Bi2Se2S [Pnma] / derived from AMSET without the carriers' screening of phonons (r2SCAN's bands fitted to HSE06's, with spin-orbit coupling), and from the phonons' Boltzmann equation (r2SCAN+rVV10) / dimensionless figure of merit at 600 K, optimised over electron concentration, with the phonon thermal conductivity scaled from 300 K: 0.43
Si2Te3 [#15] / derived from AMSET without the carriers' screening of phonons (r2SCAN's bands fitted to HSE06's, with spin-orbit coupling), and from the phonons' Boltzmann equation (r2SCAN+rVV10) / dimensionless figure of merit at 600 K, optimised over electron concentration, with the phonon thermal conductivity scaled from 300 K: 0.94
HgS [#62], temperature: 300 / derived from AMSET without the carriers' screening of phonons (r2SCAN's bands fitted to HSE06's, with spin-orbit coupling), and from the phonons' Boltzmann equation (r2SCAN+rVV10) / dimensionless figure of merit at 600 K, optimised over electron concentration, with the phonon thermal conductivity scaled from 300 K: 0.8
MgSnSb2 [I-42d], temperature: 300 / derived from AMSET without the carriers' screening of phonons (r2SCAN's bands fitted to HSE06's, with spin-orbit coupling), and from the phonons' Boltzmann equation (r2SCAN+rVV10) / dimensionless figure of merit at 600 K, optimised over electron concentration, with the phonon thermal conductivity scaled from 300 K: 0.38
cinnabar-type HgSe [#154], temperature: 300 / derived from AMSET without the carriers' screening of phonons (r2SCAN's bands fitted to HSE06's, with spin-orbit coupling), and from the phonons' Boltzmann equation (r2SCAN+rVV10) / dimensionless figure of merit at 600 K, optimised over electron concentration, with the phonon thermal conductivity scaled from 300 K: 0.69
SrNiO3 [#12], temperature: 300 / derived from AMSET without the carriers' screening of phonons (r2SCAN's bands fitted to HSE06's, with spin-orbit coupling), and from the phonons' Boltzmann equation (r2SCAN+U+rVV10) / dimensionless figure of merit at 600 K, optimised over electron concentration, with the phonon thermal conductivity scaled from 300 K: 0.14
SrCaPbSe3 [I4mm], temperature: 300 / derived from AMSET without the carriers' screening of phonons (r2SCAN's bands fitted to HSE06's, with spin-orbit coupling), and from the phonons' Boltzmann equation (r2SCAN+rVV10) / dimensionless figure of merit at 600 K, optimised over electron concentration, with the phonon thermal conductivity scaled from 300 K: 0.3
LaCo4Sn3Sb9 [R3], temperature: 300 / derived from AMSET without the carriers' screening of phonons (r2SCAN's bands fitted to HSE06's, with spin-orbit coupling), and from the phonons' Boltzmann equation (r2SCAN+rVV10) / dimensionless figure of merit at 600 K, optimised over electron concentration, with the phonon thermal conductivity scaled from 300 K: 1.26